DFT results

In<sub>6</sub>Ir (space group P4/mmm), point defect Cu<sub>Ir</sub>, 1 out of 4; r²SCAN+rVV10 (remark: doubtful); substitution energy E<sub>sub</sub> 0.7 eV
B<sub>3</sub>InN<sub>4</sub>(11-20) slab (space group P3m1), d<sub>slab</sub> = 5.5 Å; GGA-PBEsol (remark: doubtful: the cells may differ in a second way, such as a distortion that only some of them made, so their differences needn't come from the stated change); ionization energy 5.1 eV
Be<sub>6</sub>NiZn(11-20) slab (space group R-3m), d<sub>slab</sub> = 7.3 Å; GGA-PBEsol; DOS within ~0.2 eV of E<sub>F</sub> 0.275 states/eV per atom
YAlSi (space group P-62m), (10-10) surface, 12.1 Å film; GGA-PBEsol; DOS within ~0.2 eV of E<sub>F</sub> 0.641 states/eV per atom
L12 Pt3Ag (space group Pm-3m), Si substituting for Ag, 1 in 8; r²SCAN+SOC; substitution energy E<sub>sub</sub> -1.2 eV
ZrAuCu (space group P-6m2), (11-20) surface, 13.4 Å film; HISS (remark: doubtful: it includes the strain energy of another functional's geometry); E<sub>surf</sub> 2.0 J/m^2
Bi<sub>2</sub>CaO<sub>4</sub>(010) slab (space group Fdd2), d<sub>slab</sub> = 8.9 Å; BEEF-vdW; ionization energy 5.1 eV
Ir<sub>5</sub>Ru<sub>4</sub>(110) slab (space group I4/mmm), d<sub>slab</sub> = 11.4 Å; GGA-PBEsol; E<sub>vac</sub> − E<sub>F</sub> 5.4 eV
AlAtSe (space group C2/m); DD-PBE0; calculated maximum bandgap in the neighbourhood of the Fermi energy 2.378 eV; calculated energy gap between occupied and unoccupied states 2.378 eV
Se<sub>5</sub>Tl<sub>2</sub>, (010) slab, ~12 Å thick; GGA-PBEsol (remark: doubtful: the gap is so narrow that the bands may be crossed or inverted); calculated direct band gap 0.300 eV
Ti3WRu4 (space group R-3m), (11-20) surface, 6.5 Å film; r²SCAN; mean nearest-neighbour distance 2.587 angstrom; extent of the slab's atomic coordinates along the surface normal 4.536 angstrom; min. internuclear distance 2.526 angstrom
ordered Cs2Rb0.5K0.5As (space group P-6m2, hexagonal); r²SCAN; calculated electronic band gap 0.3 eV